Relaxed structures from a DFT study of these cases:
- the reaction [C3H3N2]* + Ru(tmm)(CO)3 → [C3H3N2]Ru(tmm)(CO)2* + CO (Ru(tmm)(CO)3 = tricarbonyl(trimethylenemethane)ruthenium) at a full inhibitor layer of imidazole (bound by imidazole → C3H3N2* + ½ H2; 3.9 per nm²) on bare TiN(100)
- the reaction Ru(tmm)(CO)3 → Ru(tmm)(CO)2* + CO* (Ru(tmm)(CO)3 = tricarbonyl(trimethylenemethane)ruthenium) at a full inhibitor layer of imidazole (bound by imidazole → C3H3N2* + ½ H2; 3.9 per nm²) on bare TiN(100)
- tricarbonyl(trimethylenemethane)ruthenium adsorbed on a full inhibitor layer of imidazole (bound by imidazole → C3H3N2* + ½ H2; 3.9 per nm²), less one molecule per cell, on bare TiN(100)
- the reaction Ru(tmm)(CO)3 → Ru(tmm)(CO)2* + CO* (Ru(tmm)(CO)3 = tricarbonyl(trimethylenemethane)ruthenium) at a full inhibitor layer of imidazole (bound by imidazole → C3H3N2* + ½ H2; 3.9 per nm²), less one molecule per cell, on bare TiN(100)
- the reaction [C3H3N2]* + Ru(tmm)(CO)3 → [C3H3N2]Ru(tmm)(CO)2* + CO (Ru(tmm)(CO)3 = tricarbonyl(trimethylenemethane)ruthenium) at a full inhibitor layer of imidazole (bound by imidazole → C3H3N2* + ½ H2; 3.9 per nm²), less one molecule per cell, on bare TiN(100)

They can include metastable forms and reference structures, such as a clean host or a free molecule. Learned potentials proposed many of the starting structures, and made any amorphous part.

A slab (C25H24N92O3RuTi80), relaxed in r2SCAN+rVV10 with the first 80 atoms held:
225
Lattice="13.3585 0 0 0 13.3585 0 0 0 27.5" pbc="T T F"
N 0 0 6
N 6.679 0 6
Ti 4.676 0.668 6
Ti 11.355 0.668 6
N 2.672 1.336 6
N 9.351 1.336 6
Ti 0.668 2.004 6
Ti 7.347 2.004 6
N 5.343 2.672 6
N 12.023 2.672 6
Ti 3.34 3.34 6
Ti 10.019 3.34 6
N 1.336 4.008 6
N 8.015 4.008 6
Ti 6.011 4.676 6
Ti 12.691 4.676 6
N 4.008 5.343 6
N 10.687 5.343 6
Ti 2.004 6.011 6
Ti 8.683 6.011 6
N 0 6.679 6
N 6.679 6.679 6
Ti 4.676 7.347 6
Ti 11.355 7.347 6
N 2.672 8.015 6
N 9.351 8.015 6
Ti 0.668 8.683 6
Ti 7.347 8.683 6
N 5.343 9.351 6
N 12.023 9.351 6
Ti 3.34 10.019 6
Ti 10.019 10.019 6
N 1.336 10.687 6
N 8.015 10.687 6
Ti 6.011 11.355 6
Ti 12.691 11.355 6
N 4.008 12.023 6
N 10.687 12.023 6
Ti 2.004 12.691 6
Ti 8.683 12.691 6
Ti 0 0 8.112
Ti 6.679 0 8.112
N 4.676 0.668 8.112
N 11.355 0.668 8.112
Ti 2.672 1.336 8.112
Ti 9.351 1.336 8.112
N 0.668 2.004 8.112
N 7.347 2.004 8.112
Ti 5.343 2.672 8.112
Ti 12.023 2.672 8.112
N 3.34 3.34 8.112
N 10.019 3.34 8.112
Ti 1.336 4.008 8.112
Ti 8.015 4.008 8.112
N 6.011 4.676 8.112
N 12.691 4.676 8.112
Ti 4.008 5.343 8.112
Ti 10.687 5.343 8.112
N 2.004 6.011 8.112
N 8.683 6.011 8.112
Ti 0 6.679 8.112
Ti 6.679 6.679 8.112
N 4.676 7.347 8.112
N 11.355 7.347 8.112
Ti 2.672 8.015 8.112
Ti 9.351 8.015 8.112
N 0.668 8.683 8.112
N 7.347 8.683 8.112
Ti 5.343 9.351 8.112
Ti 12.023 9.351 8.112
N 3.34 10.019 8.112
N 10.019 10.019 8.112
Ti 1.336 10.687 8.112
Ti 8.015 10.687 8.112
N 6.011 11.355 8.112
N 12.691 11.355 8.112
Ti 4.008 12.023 8.112
Ti 10.687 12.023 8.112
N 2.004 12.691 8.112
N 8.683 12.691 8.112
N 6.681 0 10.243
Ti 11.357 0.642 10.233
Ti 4.665 0.671 10.216
N 2.67 1.342 10.237
Ti 0.67 2.001 10.241
Ti 7.323 2.009 10.234
N 12.023 2.667 10.243
Ti 3.362 3.345 10.245
Ti 10.03 3.364 10.23
N 8.011 4.003 10.249
Ti 12.685 4.685 10.212
N 4.009 5.343 10.247
N 10.681 5.341 10.247
Ti 2.02 6.02 10.242
Ti 8.674 6.004 10.219
N 0.002 6.681 10.238
Ti 4.67 7.337 10.243
Ti 11.337 7.315 10.221
N 9.35 8.021 10.24
Ti 0.689 8.674 10.214
Ti 7.339 8.661 10.225
N 5.345 9.348 10.246
N 12.025 9.348 10.242
Ti 3.339 10.003 10.223
Ti 10.023 10.047 10.222
N 1.332 10.688 10.243
N 8.008 10.684 10.249
Ti 5.992 11.367 10.228
Ti 12.68 11.382 10.225
N 4.005 12.017 10.245
Ti 2.025 12.687 10.239
Ti 8.704 12.685 10.205
N 0.01 0.004 10.258
N 9.35 1.343 10.252
N 5.345 2.675 10.27
N 1.34 4.011 10.258
Ti 6.003 4.688 10.252
N 6.676 6.677 10.259
N 2.677 8.013 10.254
N 10.689 12.024 10.255
Ti 6.672 -0.001 12.24
Ti 12.024 2.684 12.236
Ti 8.01 4.001 12.246
Ti 13.344 6.688 12.238
Ti 9.351 8.013 12.23
Ti 5.347 9.352 12.241
Ti 12.018 9.361 12.223
Ti 1.339 10.679 12.235
Ti 0.002 0.001 12.337
N 4.678 0.652 12.273
N 11.362 0.677 12.331
Ti 9.347 1.318 12.261
Ti 2.675 1.356 12.25
N 3.328 3.349 12.326
Ti 1.326 4.016 12.315
N 12.693 4.68 12.286
Ti 4.02 5.337 12.309
N 1.991 6.017 12.328
N 8.691 6.007 12.301
N 4.685 7.358 12.346
N 11.351 7.361 12.339
N 0.644 8.693 12.317
N 7.356 8.703 12.342
N 3.333 10.003 12.317
N 10.026 10.007 12.344
Ti 8.033 10.703 12.263
N 6.021 11.353 12.339
N 2.01 12.687 12.349
N 8.654 12.7 12.27
N 0.667 2.015 12.354
N 7.354 1.995 12.377
N 10.016 3.332 12.364
N 6.021 4.659 12.367
N 12.694 11.345 12.36
Ti 4.005 12.006 12.434
Ti 10.706 12.015 12.421
Ti 5.368 2.639 12.453
Ti 10.679 5.34 12.452
Ti 6.702 6.701 12.47
Ti 2.655 8.012 12.472
H 3.396 0.908 14.347
O 0.074 0.081 14.549
N 5.071 2.26 14.545
O 1.092 4.113 14.52
N 10.84 5.334 14.489
N 6.93 6.761 14.492
N 2.445 7.985 14.497
N 4.043 11.906 14.475
N 10.271 12.156 14.469
O 4.011 5.425 14.569
H 10.641 0.889 14.739
H 0.814 6.582 14.719
H 6.166 11.877 14.773
C 9.972 0.055 14.915
C 3.885 1.707 14.891
H 7.98 4.92 14.874
H 11.561 7.324 14.9
H 9.274 10.302 14.933
H 10.42 3.288 14.993
C 9.266 11.381 15.012
H 5.999 8.619 15.08
H 1.992 11.854 15.119
C 1.482 7.293 15.189
H 3.912 9.373 15.241
C 5.188 11.865 15.228
C 0.678 0.716 15.344
C 10.873 4.224 15.292
C 7.467 5.782 15.287
C 11.449 6.311 15.252
C 1.107 3.314 15.383
C 6.473 7.701 15.394
C 3.031 11.866 15.407
C 3.11 8.692 15.476
N 8.89 0.135 15.681
C 5.471 2.927 15.678
H 6.397 3.473 15.737
C 4.008 5.6 15.695
C 8.444 12.207 15.762
N 3.484 2.017 16.12
H 7.597 11.943 16.38
N 11.438 4.43 16.466
C 11.808 5.746 16.451
N 1.491 7.506 16.485
N 4.977 11.812 16.527
Ru 1.343 1.922 16.566
C 4.498 2.786 16.637
N 7.365 6.011 16.574
C 3.613 11.808 16.649
C 6.734 7.231 16.655
C 2.525 8.391 16.678
H 12.317 6.213 17.28
H 4.47 3.184 17.636
H 6.511 7.693 17.603
H 3.132 11.749 17.612
H 12.31 2.755 17.74
H 2.786 8.753 17.66
H 12.363 0.911 17.754
C 12.9 1.85 17.832
C 1.551 0.676 18.445
H 1.044 13.079 18.402
C 1.487 3.09 18.493
H 0.937 4.021 18.453
C 0.77 1.861 18.575
H 2.574 0.67 18.8
H 2.497 3.135 18.883

A slab (C24H24N92O2RuTi80), relaxed in r2SCAN+rVV10 with the first 80 atoms held:
223
Lattice="13.3585 0 0 0 13.3585 0 0 0 27.5" pbc="T T F"
N 0 0 6
N 6.679 0 6
Ti 4.676 0.668 6
Ti 11.355 0.668 6
N 2.672 1.336 6
N 9.351 1.336 6
Ti 0.668 2.004 6
Ti 7.347 2.004 6
N 5.343 2.672 6
N 12.023 2.672 6
Ti 3.34 3.34 6
Ti 10.019 3.34 6
N 1.336 4.008 6
N 8.015 4.008 6
Ti 6.011 4.676 6
Ti 12.691 4.676 6
N 4.008 5.343 6
N 10.687 5.343 6
Ti 2.004 6.011 6
Ti 8.683 6.011 6
N 0 6.679 6
N 6.679 6.679 6
Ti 4.676 7.347 6
Ti 11.355 7.347 6
N 2.672 8.015 6
N 9.351 8.015 6
Ti 0.668 8.683 6
Ti 7.347 8.683 6
N 5.343 9.351 6
N 12.023 9.351 6
Ti 3.34 10.019 6
Ti 10.019 10.019 6
N 1.336 10.687 6
N 8.015 10.687 6
Ti 6.011 11.355 6
Ti 12.691 11.355 6
N 4.008 12.023 6
N 10.687 12.023 6
Ti 2.004 12.691 6
Ti 8.683 12.691 6
Ti 0 0 8.112
Ti 6.679 0 8.112
N 4.676 0.668 8.112
N 11.355 0.668 8.112
Ti 2.672 1.336 8.112
Ti 9.351 1.336 8.112
N 0.668 2.004 8.112
N 7.347 2.004 8.112
Ti 5.343 2.672 8.112
Ti 12.023 2.672 8.112
N 3.34 3.34 8.112
N 10.019 3.34 8.112
Ti 1.336 4.008 8.112
Ti 8.015 4.008 8.112
N 6.011 4.676 8.112
N 12.691 4.676 8.112
Ti 4.008 5.343 8.112
Ti 10.687 5.343 8.112
N 2.004 6.011 8.112
N 8.683 6.011 8.112
Ti 0 6.679 8.112
Ti 6.679 6.679 8.112
N 4.676 7.347 8.112
N 11.355 7.347 8.112
Ti 2.672 8.015 8.112
Ti 9.351 8.015 8.112
N 0.668 8.683 8.112
N 7.347 8.683 8.112
Ti 5.343 9.351 8.112
Ti 12.023 9.351 8.112
N 3.34 10.019 8.112
N 10.019 10.019 8.112
Ti 1.336 10.687 8.112
Ti 8.015 10.687 8.112
N 6.011 11.355 8.112
N 12.691 11.355 8.112
Ti 4.008 12.023 8.112
Ti 10.687 12.023 8.112
N 2.004 12.691 8.112
N 8.683 12.691 8.112
Ti 11.355 0.642 10.222
Ti 4.671 0.676 10.226
N 2.671 1.336 10.246
Ti 0.67 1.997 10.238
Ti 7.332 2.002 10.229
N 12.024 2.667 10.234
Ti 3.35 3.335 10.222
Ti 10.025 3.354 10.232
N 1.335 4.011 10.244
N 8.015 4.003 10.248
Ti 6.01 4.674 10.23
Ti 12.678 4.691 10.201
N 10.68 5.342 10.246
Ti 2.009 6.025 10.235
Ti 8.683 6.01 10.222
N 13.355 6.686 10.24
Ti 4.668 7.349 10.237
Ti 11.332 7.327 10.23
Ti 0.687 8.678 10.222
Ti 7.344 8.665 10.208
N 12.025 9.35 10.25
Ti 3.342 10.002 10.238
Ti 10.024 10.041 10.234
N 1.334 10.687 10.248
N 8.009 10.689 10.249
Ti 5.983 11.36 10.236
Ti 12.681 11.379 10.23
Ti 2.032 12.681 10.239
Ti 8.705 12.693 10.208
N 6.68 13.356 10.244
N 0.013 0.001 10.255
N 9.351 1.341 10.256
N 5.344 2.674 10.259
N 4.006 5.341 10.252
N 6.676 6.673 10.262
N 2.675 8.014 10.258
N 9.348 8.023 10.251
N 5.346 9.348 10.255
N 4.007 12.018 10.254
N 10.689 12.022 10.261
Ti 6.671 0.007 12.242
Ti 12.022 2.681 12.218
Ti 8.023 3.991 12.246
Ti 13.345 6.689 12.244
Ti 12.005 9.364 12.237
Ti 1.339 10.674 12.244
Ti 0.016 0.002 12.331
N 4.683 0.675 12.311
N 11.383 0.68 12.288
Ti 9.348 1.318 12.296
Ti 2.683 1.352 12.254
N 0.667 2.013 12.347
N 3.31 3.351 12.304
Ti 1.316 4.014 12.29
N 12.682 4.68 12.252
Ti 4.003 5.329 12.263
N 1.995 6.009 12.344
N 8.685 5.992 12.304
N 4.681 7.33 12.329
N 11.346 7.364 12.341
Ti 9.328 8.021 12.278
N 0.646 8.689 12.337
N 7.355 8.713 12.26
Ti 5.368 9.336 12.277
N 3.34 10.005 12.345
Ti 8.033 10.705 12.251
N 6.025 11.349 12.337
N 8.65 12.695 12.27
N 7.352 1.996 12.37
Ti 5.368 2.668 12.419
N 10.022 3.328 12.373
N 6.022 4.673 12.351
Ti 10.687 5.341 12.434
Ti 6.682 6.648 12.405
N 10.018 10.024 12.375
N 12.695 11.348 12.369
Ti 4.009 12.011 12.441
Ti 10.711 12.035 12.432
N 2.016 12.686 12.355
Ti 2.664 7.993 12.468
O 0.859 4.14 14.444
O 0.112 0.066 14.545
N 5.006 2.765 14.515
N 10.935 5.375 14.486
N 6.942 7.042 14.469
N 2.586 7.938 14.51
N 4.146 12.047 14.5
N 10.328 12.462 14.463
H 10.695 1.223 14.553
C 10.003 0.414 14.745
H 9.08 6.881 14.662
H 6.286 12.088 14.681
H 3.92 0.931 14.783
H 11.996 7.236 14.777
C 8.198 7.503 14.777
H 1.652 6.054 14.909
H 5.036 7.922 14.934
C 6.11 8.031 14.946
C 4.04 1.975 15.032
H 5.526 4.803 14.998
H 3.392 9.854 15.042
H 10.182 3.465 15.121
H 9.356 10.662 15.137
C 9.369 11.745 15.126
C 4.848 3.977 15.156
C 11.748 6.262 15.171
C 5.33 12.124 15.182
C 0.683 0.749 15.325
C 0.84 3.36 15.32
C 2.006 6.987 15.308
H 2.14 12.028 15.268
C 10.799 4.323 15.352
N 8.213 8.683 15.389
C 2.892 8.964 15.38
N 8.936 0.557 15.529
C 6.897 9.028 15.501
C 3.191 12.097 15.493
C 8.528 12.641 15.776
N 3.287 2.594 15.947
C 3.794 3.867 16.033
H 6.579 9.93 16.004
C 12.043 5.706 16.391
H 7.682 12.438 16.42
Ru 1.236 2.037 16.52
N 11.437 4.485 16.499
N 5.2 12.203 16.49
N 1.934 7.324 16.58
C 2.496 8.576 16.635
H 3.375 4.608 16.696
C 3.846 12.179 16.697
H 12.658 6.12 17.176
H 2.591 9.116 17.564
H 3.428 12.217 17.69
H 12.459 0.756 17.823
H 12.176 2.581 17.764
C 12.874 1.757 17.853
C 1.692 0.891 18.418
C 1.29 3.271 18.412
H 0.613 4.114 18.371
H 1.322 13.232 18.417
C 0.756 1.958 18.552
H 2.715 1.038 18.743
H 2.303 3.465 18.743
